DFT results

According to DFT-r2SCAN, La2MnAuN [P4/mmm] has a magnetic moment of 0.00 μB/atom.
At the r2SCAN+U level, RbCoTeO6 [P312] shows an electron density of states mass of 6.7 m_e, an effective density of conduction states at 300 K of 4.3e+20 per cm³, a distance to the next conduction band of its spin of 0.04 eV, a distance to the conduction bottom of the other spin of 0.39 eV, a hole mass of 3.0 m_e and a hole density of states mass of 3.3 m_e.
At the DFT-r2SCAN level, BaYPuO6 [P-31c] shows an electron density of states mass of 13 m_e, an effective density of conduction states at 300 K of 1.2e+21 per cm³, a distance to the next conduction band of its spin of 0.00 eV, a distance to the conduction bottom of the other spin of 0.15 eV, a hole mass of 4.1 m_e and a hole density of states mass of 2.6 m_e.
At the r2SCAN+rVV10 level, TaSe4At [P-1] shows a volume of 28.7 Å³/atom.
At the DFT-HSE06 level, Cs2NpCl4F2 [C2/m] shows a calculated least direct gap of 3.94 eV.
According to DFT-r2SCAN, Ag2F5 [C2/m] has an energy above hull of 0.0 meV/atom, a cohesive energy of 2.70 eV/atom and a density of 5.19 g/cm³.
At the DFT-r2SCAN level, BaCo4As12 [Im-3] shows an elastic constant (C11) of 240 GPa, an elastic constant (C12) of 46.8 GPa and an elastic constant (C44) of 71.5 GPa.
According to DFT-r2SCAN, La2RhIn [Cmcm] has a formation energy of -0.71 eV/atom.
At the DFT-r2SCAN level, ZrCoGe [Pnma] shows a volume of 15.6 Å³/atom.
At the DFT-r2SCAN level, Ba2GaNbO6 [Fm-3m] shows an elastic constant (C11) of 254 GPa, an elastic constant (C12) of 127 GPa and an elastic constant (C44) of 118 GPa.
According to DFT-HSE06, CaAg2V4O12 [P4/nbm] has a calculated least direct gap of 3.12 eV and a calculated band gap with spin-orbit coupling of 3.09 eV.
According to DFT-HSE06, Ca3PdAs2 [Pnma] has a calculated least direct gap of 0.68 eV and a calculated band gap with spin-orbit coupling of 0.68 eV.
At the DFT-r2SCAN level, Na6WN4 [P63mc] shows a field gradient Vzz (W) of -0.22 ×10²¹ V/m² and a field gradient's asymmetry (W) of 0.00.
At the r2SCAN+rVV10 level, Mg2CdZnSe4 [I-42m] shows an electrons per atom (filled shells, Cd 4d) of 10, a band centre from the valence band top (filled shells, Cd 4d) of -7.56 eV, an electrons per atom (filled shells, Zn 3d) of 10, a band centre from the valence band top (filled shells, Zn 3d) of -5.89 eV, an electrons per atom (filled shells, Se 4p) of 5.3 and a band centre from the valence band top (filled shells, Se 4p) of -1.76 eV.
According to DFT-r2SCAN, Rb3Ba2NpO6 [C2/m] has an electron effective mass of 10.00 m_e.
According to r2SCAN+U, SrLaTi2O6 [I-42m] has a formation energy of -3.51 eV/atom.